First-principles data

Tl2TcF7 in C2/c
functional: r2SCAN
Tl-site V_zz: 6.34 ×10²¹ V/m²
EFG asymmetry (Tl): 0.75
Tc-site V_zz: -14.3 ×10²¹ V/m²
EFG asymmetry (Tc): 0.29
Tc quadrupolar coupling magnitude: 44.6 MHz
highest Tc NQR frequency: 7.39 MHz

MgAg2Ga in P4/mmm
functional: r2SCAN
Ga-site V_zz: 2.87 ×10²¹ V/m²
EFG asymmetry (Ga): 0.00
Ga quadrupolar coupling magnitude: 11.9 MHz
highest Ga NQR frequency: 5.93 MHz

K8H3Br4Cl in R-3m
functional: r2SCAN+rVV10
H-site V_zz: -0.016 ×10²¹ V/m²
EFG asymmetry (H): 0.38
H quadrupolar coupling magnitude: 0.0011 MHz
highest H NQR frequency: 0.0009 MHz
Cl-site V_zz: -1.10 ×10²¹ V/m²
EFG asymmetry (Cl): 0.00

Ti2RhPtGa2 in P-6m2
functional: r2SCAN
Ti-site V_zz: -2.34 ×10²¹ V/m²
EFG asymmetry (Ti): 0.01
Ti quadrupolar coupling magnitude: 14.0 MHz
highest Ti NQR frequency: 2.99 MHz
Rh-site V_zz: 10.9 ×10²¹ V/m²
EFG asymmetry (Rh): 0.01

CeThS4 in P4/mmm
functional: r2SCAN
S-site V_zz: -1.44 ×10²¹ V/m²
EFG asymmetry (S): 0.88
S quadrupolar coupling magnitude: 2.41 MHz
highest S NQR frequency: 1.35 MHz

CeOs4As12 in Im-3
functional: r2SCAN
Ce-site V_zz: 0.00 ×10²¹ V/m²
As-site V_zz: -14.8 ×10²¹ V/m²
EFG asymmetry (As): 0.44
As quadrupolar coupling magnitude: 111 MHz
highest As NQR frequency: 57.4 MHz

ScNi4Cu8 in I4/mmm
functional: r2SCAN
Sc-site V_zz: 0.49 ×10²¹ V/m²
EFG asymmetry (Sc): 0.00
Sc quadrupolar coupling magnitude: 2.63 MHz
highest Sc NQR frequency: 0.563 MHz
Ni-site V_zz: -2.52 ×10²¹ V/m²
EFG asymmetry (Ni): 0.75

Cs2TlIrCl6 in Fm-3m
functional: r2SCAN+rVV10
Cs-site V_zz: 0.00 ×10²¹ V/m²
Tl-site V_zz: 0.00 ×10²¹ V/m²
Ir-site V_zz: 0.00 ×10²¹ V/m²
Cl-site V_zz: 19.7 ×10²¹ V/m²
EFG asymmetry (Cl): 0.00
Cl quadrupolar coupling magnitude: 38.9 MHz

Rb2YGaCl6 in R-3
functional: r2SCAN+rVV10
Ga-site V_zz: 1.03 ×10²¹ V/m²
EFG asymmetry (Ga): 0.00
Ga quadrupolar coupling magnitude: 4.26 MHz
highest Ga NQR frequency: 2.13 MHz
Cl-site V_zz: 4.13 ×10²¹ V/m²
EFG asymmetry (Cl): 0.16

RbTl2PaF8 in I-4m2
functional: r2SCAN
F-site V_zz: 4.82 ×10²¹ V/m²
EFG asymmetry (F): 0.17

BiAm3O3 in C2/m
functional: r2SCAN
Bi-site V_zz: 50.1 ×10²¹ V/m²
EFG asymmetry (Bi): 0.42
Bi quadrupolar coupling magnitude: 511 MHz
highest Bi NQR frequency: 84.0 MHz

IrPt2Cu in R-3m
functional: r2SCAN
Cu-site V_zz: -2.48 ×10²¹ V/m²
EFG asymmetry (Cu): 0.00
Cu quadrupolar coupling magnitude: 13.2 MHz
highest Cu NQR frequency: 6.60 MHz